Calculated properties

Calculations on the reaction TiCl3* → TiCl2* + Cl* (further dissociation; following TiCl4 → TiCl3* + Cl*; the grafted Ti is bonded to two O of the surface) on m-ZrO2(-111) (clean) (1.33 nm² slab cell) with r2SCAN+rVV10 yield a Bader charge of the reacting O atom at the transition state of -1.32 e, a Bader charge of the reacting Zr atom at the transition state of 2.65 e, a Bader charge of the reacting Ti atom at the transition state of 2.15 e and a Bader charge of the reacting Cl atom at the transition state of -0.70 e.

Calculations on the reaction PH2* → PH* + H* (decomposition of an adsorbed fragment; the group's H moves to a surface Al atom that is two bonds from its site, and its P atom bonds to a surface As atom that is three or more bonds from its site) at two bonded surface atoms (Al-PH2 and As-H) on otherwise clean AlAs(110) (periodic cell with a 1.36 nm² cross section) with r2SCAN+rVV10 (remark: this method missed its lab check on barriers; a lower path may exist) yield an activation barrier of 1.65 eV and a reverse barrier of 0.93 eV.

With HSE06-D3(BJ)//r2SCAN+rVV10, we obtain for the reaction Sn-O-H* + Zr(NMe2)4 → Sn-O-Zr(NMe2)3* + HNMe2 (next cycle's ligand exchange; following O-H* + SnCl4 → O-SnCl3* + HCl and then O-SnCl3* + H2O → O-SnCl2(OH)* + HCl and then O-SnCl2(OH)* + H2O → O-SnCl(OH)2* + HCl and then O-SnCl(OH)2* + H2O → O-Sn(OH)3* + HCl; the grafted Sn is bonded to one O and one OH of the surface) on α-cristobalite SiO2(101) with a single-silanol density of 4.9 nm⁻² (periodic cell with a 1.63 nm² cross section) (remark: r2SCAN+rVV10 missed its lab check on barriers; no saddle was found; the barrier from the intact adsorbed state is unknown; the starting surface has a lower form) an overall barrier (largest rise from any state to a later one, desorption included) of 1.17 eV.

Calculations on SiH2I adsorbed on Ru/Si-terminated CsCl-type RuSi(110) precovered with 3.1 PF3 per nm² (simulation cell of 0.97 nm² in the surface plane) with rev-vdW-DF2 (remark: this method missed its lab check on clean surfaces) yield a formation energy (against SiH4(g), HI(g) and H2(g)) of -2.09 eV and a change in adsorption energy from the clean surface (positive if weaker) of 0.22 eV.

With RPBE, we obtain for a single Al adatom at an Ge-substituted B-type step of Al(111), with every second edge atom replaced by Ge (remark: the same calculation in r2SCAN+rVV10 missed its lab check on metal adatoms; the adatom is metastable, as it's lower once it enters or rearranges the surface; the added element's arrangement is assumed) an adsorption energy at the step's foot, from the free atom (negative if bound) of -2.804 eV.

With G0W0@ωB97X-D3(BJ)//ωB97X-D3(BJ), we obtain for gaseous Mn(NH2)(CO)3 (name: amidotricarbonylmanganese) (remark: not checked against measurements) a binding energy of occupied level 7 (counted from the highest, with levels of like energy grouped) of 15.6 eV, a binding energy of occupied level 8 (counted from the highest, with levels of like energy grouped) of 16.0 eV, a binding energy of occupied level 9 (counted from the highest, with levels of like energy grouped) of 16.2 eV, a binding energy of occupied level 10 (counted from the highest, with levels of like energy grouped) of 16.6 eV, a binding energy of occupied level 11 (counted from the highest, with levels of like energy grouped) of 18.8 eV and a binding energy of occupied level 12 (counted from the highest, with levels of like energy grouped) of 19.4 eV.

Calculations on N on C's site next to a vacancy of C in C (Fd-3m) (charge 0, spin 1/2, about Cs symmetry, nucleus: C with 4 C at 1.53 to 1.55 Å, 2.42 Å from the atom with the most spin, mean of 2 alike, the lower in isotropic coupling's size of 2 such) with DD-PBE0 on HSE06 geometries (remark: may be spin-contaminated) yield an isotropic ¹³C hyperfine coupling a of 31.6 MHz, an axial ¹³C hyperfine coupling b (A∥ = a + 2b) of 4.77 MHz and a net spin on the atom (in its Voronoi cell) of 0.037 electrons.

With r2SCAN, we obtain for an O atom (bonded to 3 In and 1 Ga; 2.65 Å from the defect) at interstitial H (charge -1; as a hydroxyl; nearest metals In at 2.4 Å, In at 2.6 Å, In at 2.8 Å, In at 2.8 Å and In at 3.5 Å) in a-InGaO (In:Ga = 3:1) (remark: such values missed their lab check; a learned potential made the glass; it may ionize in a larger cell; metals trap two of the electrons, and in HSE06 such forms are almost never as stable as charge +1; includes a lasting rearrangement of the glass) a quadrupole coupling C_Q of ¹⁷O of 2.52 MHz and a field-gradient asymmetry η of 0.67.

Calculations on wurtzite ZnO co-doped with Na (25% of cation sites) and In (25% of cation sites) (zero stress, one Zn24Na12In12O48 special quasirandom structure (SQS), single-domain) with HSE06 (remark: not checked against measurements; functionals disagree widely) yield a piezoelectric constant e33 of 1.77 C/m².

With TASK, we obtain for an O vacancy plus N close to the interface between orthorhombic-phase Hf0.5Zr0.5O2(100) and amorphous Al2O3 (0.0 Å from interface 1 on the amorphous Al2O3 side) (remark: one site in one model; one charge is only metastable; the glass itself may hold the carrier; includes a wider rearrangement of the stack; its depth differs with its charge; the same calculation in HSE06 missed its lab check) a transition level above valence band of orthorhombic Hf0.5Zr0.5O2 (+5/+4) of 0.28 eV.

Calculations on the point defect Ge_Ti in Ti2CN (#141) (alloy with ordered site occupancies) with r2SCAN yield a Bader charge of Ge of 1.71 e, a magnetic moment of Ge of 0 μB, a relaxation volume of 0.9 Å³, a shortest Ge-C distance of 2.05 Å and a shortest Ge-N distance of 2.13 Å.

Calculations on MoOF4* → MoF4* + O* on Mo(110) precovered with 14.3 Zn/nm² (simulation cell of 1.12 nm² in the surface plane) with r2SCAN+rVV10//rev-vdW-DF2 (remark: the same calculation in rev-vdW-DF2 missed its lab check on clean surfaces' barriers; DFT didn't follow the whole path; it binds differently on the clean surface) yield an energy of the transition state less that on the clean surface, both relative to the gas of 3.85 eV.